First-principles data

## Ni₅GeS₂ (No. 139), neutral Ni antisite on the Ge site (Ni_Ge), 32-atom supercell
r²SCAN+rVV10 results
spin polarisation near the Fermi level: -8.69 %
largest spin moment on one atom: 1.109 μB

## CoCu (No. 166), (11-20)-oriented surface, film thickness 5.0 Å
r²SCAN+rVV10 results
remark: doubtful
spin polarisation near the Fermi level: -38.60 %

## Cr₂Hf₂C₃ (No. 160)
DFT-PBEsol results
remark: doubtful: the result may have an error that comes from the set-up or the analysis
spin polarisation near the Fermi level: 23.16 %

## Hf₃GaC (No. 63), Mn-on-Hf substitution (Mn_Hf) (14-fold site), with 5.56% manganese
DFT-PBEsol results
spin polarisation near the Fermi level: 0.53 %

## Sc₃Ir₂CoSn₃ (No. 189), neutral Sn antisite on the Ir site (Sn_Ir), 27-atom supercell
DFT-PBEsol results
spin polarisation near the Fermi level: -3.28 %
net spin moment of the cell: 0.675 μB
largest spin moment on one atom: 0.375 μB

## Fe₅Co₂Pt₂Ni (No. 99), (1 1 0)-oriented surface, film thickness 7.6 Å
r²SCAN+rVV10 results
remark: doubtful
spin polarisation near the Fermi level: -57.63 %

## ScMnRh₂ (No. 225), (1 1 0)-oriented surface, film thickness 4.4 Å
DFT-HSE06 results
remark: doubtful
spin polarisation near the Fermi level: -22.99 %

## EuCdSn (No. 186), (10-10)-oriented surface, film thickness 4.2 Å
DFT-HSE06 results
spin polarisation near the Fermi level: 54.32 %
largest spin moment on one atom: 7.009 μB

## Co₂NiCu₃ (No. 156), Fe-on-Cu substitution (Fe_Cu) (site 1 of 6), with 5.56% iron
DFT-PBEsol results
remark: doubtful: the cells may be in different spin or electronic states, so their differences needn't come from the stated change
spin polarisation near the Fermi level: -52.67 %
net spin moment of the cell: 24.02 μB

## EuPt₂ (No. 227), Fe-on-Pt substitution (Fe_Pt), 1 of 16 replaced
DFT-PBEsol results
spin polarisation near the Fermi level: 77.23 %
net spin moment of the cell: 57.34 μB
largest spin moment on one atom: 6.766 μB

## Heusler MnCo₂Si, Re-on-Co substitution (Re_Co), 1 of 16 replaced
DFT-PBEsol results
remark: doubtful: the average over energy may be far from the value at the Fermi level itself, and can even change the other way
spin polarisation near the Fermi level: 47.75 %

## Ir5CoAl4, (110) film, about 8 Å thick, with Rh for the outermost Co
DFT-HSE06 results
remark: doubtful: the cells may be in different spin or electronic states, so their differences needn't come from the stated change
spin polarisation near the Fermi level: 16.76 %

## Y₂Co₄Si₃P (No. 99), neutral vacant Si site (Va_Si) (site 3 of 3), 40-atom supercell
DFT-PBEsol results
remark: doubtful: the average over energy may be far from the value at the Fermi level itself, and can even change the other way
spin polarisation near the Fermi level: 7.79 %

## MnSnSe4 (C2/m), neutral Sn vacancy, 36-atom cell
r²SCAN+rVV10 results
spin polarisation near the Fermi level: 27.67 %
largest spin moment on one atom: 3.446 μB

## FeRhPd (No. 129), (1 1 0)-oriented surface, film thickness 3.8 Å
BLYP results
spin polarisation near the Fermi level: -21.73 %
largest spin moment on one atom: 3.166 μB

## Zr₂FeIn (No. 123), (1 1 0)-oriented surface, film thickness 4.4 Å
DFT-PBEsol results
spin polarisation near the Fermi level: -2.47 %

## Ni₄Cu₃Zn (No. 139), (1 0 0)-oriented surface, film thickness 4.0 Å
DFT-r2SCAN results
spin polarisation near the Fermi level: -59.03 %
largest spin moment on one atom: 0.583 μB

## Rh₃NiGa₂ (No. 164), (11-20)-oriented surface, film thickness 4.2 Å
DFT-r2SCAN results
spin polarisation near the Fermi level: -33.82 %
largest spin moment on one atom: 1.043 μB

## TiTaMnIr (F-43m), (110) surface, 8.7 Å film
rMS-RPBEl results
remark: doubtful
spin polarisation near the Fermi level: -15.67 %
largest spin moment on one atom: 0.870 μB

## PbS₂, film, in (010) orientation,, approx. thickness 10 Å, Mn instead of the outermost Pb
DFT-PBEsol results
remark: doubtful
spin polarisation near the Fermi level: -8.94 %

## Zr5RuCo4 (P4/mmm), (110) surface, 4.5 Å film
DFT-r2SCAN results
remark: doubtful
spin polarisation near the Fermi level: -23.99 %

## Mo₄Ni₃ (No. 65), Fe-on-Mo substitution (Fe_Mo) (15-fold site), 1 of 16 replaced
v2-sregTM results
spin polarisation near the Fermi level: -5.99 %
net spin moment of the cell: 5.222 μB
largest spin moment on one atom: 2.604 μB

## CsCo₃O₆ (No. 12), neutral vacant O site (Va_O) (site 1 of 2), 30-atom supercell
DFT (LDA) results
remark: doubtful: the smearing may have much effect on the result
spin polarisation near the Fermi level: -32.35 %
net spin moment of the cell: 4.555 μB
largest spin moment on one atom: 0.509 μB

## Co (R-3m), (0001) surface, 6.7 Å film
DFT-PBEsol results
remark: doubtful
spin polarisation near the Fermi level: -80.12 %